Computed values

Crystal & Space group & Method & Distance to the next valence band [eV] \\
\hline
AgB$_{2}$Br$_{8}$Tl & R-3 & r2SCAN+rVV10 & 0.01 \\
C20H14CdO10 & P-1 & r2SCAN+rVV10 & 0.07 \\
Sr2Cu2ThSe5 & C2/m & r2SCAN+rVV10 & 0.00 \\
As$_{2}$MgSr$_{2}$ & Ibam & r2SCAN+rVV10 & 0.04 \\
LaO$_{4}$Sb & P2$_{1}$/c & r2SCAN meta-GGA & 0.00 \\
BeSe$_{4}$Zn$_{3}$ & P-43m & r2SCAN meta-GGA & 0.00 \\
ordered Mg$_{0.5}$Cd$_{0.5}$Te & Cm & r2SCAN+rVV10 & 0.00 \\
BiCl$_{6}$KTl$_{2}$ & R3 & r2SCAN+rVV10 & 0.17 \\
C$_{22}$H$_{24}$S$_{2}$ & P-1 & r2SCAN+rVV10 & 0.51 \\
CaCl$_{5}$NaRb$_{2}$ & Cmcm & r2SCAN+rVV10 & 0.12 \\
F$_{7}$In$_{2}$Tl & Cmmm & r2SCAN meta-GGA & 1.06 \\
CsF$_{5}$Pb & Imma & r2SCAN meta-GGA & 0.00 \\
As$_{6}$Ba$_{5}$In$_{2}$ & Pbam & r2SCAN+rVV10 & 0.00 \\
C$_{11}$H$_{13}$FN$_{2}$O$_{5}$ & P-1 & r2SCAN+rVV10 & 0.24 \\
AgCl$_{6}$Cs$_{2}$I & I4/mmm & r2SCAN+rVV10 & 0.00 \\
type-I clathrate Si & - & r2SCAN meta-GGA & 0.00 \\